{"formula": "monoclinic AuAgCl6", "sg": "C2/m, no. 12", "xc": "r2SCAN+rVV10", "m_h at 4° to [001] [m_0]": 0.63, "hole effective mass along the b axis [m_0]": 9.6, "hole effective mass at 4 degrees from the direction perpendicular to the bc plane [m_0]": 20}
{"formula": "monoclinic Y5Gd11O24", "sg": "C2, no. 5", "xc": "r2SCAN meta-GGA", "m* of holes at 12° from the a-axis [m_0]": 7.1, "hole mass 12° off the ab-plane normal [m_0]": 7.7, "hole effective mass along the b axis [m_0]": 9.8}
{"formula": "C4H9NO", "sg": "P21/c", "xc": "r2SCAN+rVV10", "hole effective mass along the b axis [m_0]": 17, "m* of holes at 4° from the a-axis [m_0]": 22}
{"formula": "triclinic ThCr2CsO8", "sg": "P-1, no. 2", "xc": "r2SCAN+U", "hole effective mass at 13 degrees from the direction perpendicular to the bc plane [m_0]": 18, "m_h at 8° to [001] [m_0]": 39}
{"formula": "trigonal NpInNaCl6", "sg": "P-31c, no. 163", "xc": "r2SCAN+rVV10", "effective hole mass parallel to the ab plane [m_0]": 1.6, "hole effective mass along the c axis [m_0]": 1.0}
{"formula": "RbBaTaO4", "sg": "P21/m", "xc": "r2SCAN+rVV10", "hole effective mass along the b axis [m_0]": 5.8, "a-axis hole effective mass [m_0]": 23}
{"formula": "monoclinic Hf4CaSr3O12", "sg": "Pm, no. 6", "xc": "r2SCAN meta-GGA", "hole effective mass along [10−1] [m_0]": 2.9, "hole effective mass along the b axis [m_0]": 3.9, "hole effective mass along [101] [m_0]": 5.5}
{"formula": "orthorhombic BiAu2Cs4As", "sg": "Amm2, no. 38", "xc": "r2SCAN+rVV10", "hole effective mass along the b axis [m_0]": 0.85, "a-axis hole effective mass [m_0]": 2.3, "hole effective mass along the c axis [m_0]": 3.3}
{"formula": "Sr2LaTaN4", "sg": "Pmn21", "xc": "r2SCAN meta-GGA", "a-axis hole effective mass [m_0]": 1.1, "hole effective mass along the c axis [m_0]": 2.6, "hole effective mass along the b axis [m_0]": 42}
{"formula": "triclinic ZnGeF4", "sg": "P-1, no. 2", "xc": "r2SCAN+rVV10", "hole mass 7° off the (010) normal [m_0]": 1.6, "hole effective mass at 9 degrees from the direction perpendicular to the bc plane [m_0]": 3.2, "m_h at 8° to [001] [m_0]": 9.9}
{"formula": "orthorhombic CrNa5Cl8", "sg": "Cmmm, no. 65", "xc": "r2SCAN+U+rVV10", "a-axis hole effective mass [m_0]": 7.7, "hole effective mass along the c axis [m_0]": 28, "hole effective mass along the b axis [m_0]": 34}
{"formula": "Nb2O(PO4)2", "sg": "Cmce", "xc": "r2SCAN meta-GGA", "hole effective mass along the b axis [m_0]": 2.5, "a-axis hole effective mass [m_0]": 13, "hole effective mass along the c axis [m_0]": 34}
{"formula": "rhombohedral HfNa2TeO6", "sg": "R-3, no. 148", "xc": "r2SCAN meta-GGA", "effective hole mass parallel to the ab plane [m_0]": 4.3, "hole effective mass along the c axis [m_0]": 2.4}
{"formula": "Fr2NaNiF6", "sg": "I4/mmm", "xc": "r2SCAN+U", "effective hole mass parallel to the ab plane [m_0]": 16, "hole effective mass along the c axis [m_0]": 7.1}
{"formula": "tetragonal PtBaCl4", "sg": "I-4m2, no. 119", "xc": "r2SCAN+rVV10", "effective hole mass parallel to the ab plane [m_0]": 14, "hole effective mass along the c axis [m_0]": 4.3}
{"formula": "rhombohedral IrY3O6", "sg": "R-3, no. 148", "xc": "r2SCAN meta-GGA", "effective hole mass parallel to the ab plane [m_0]": 7.8, "hole effective mass along the c axis [m_0]": 10}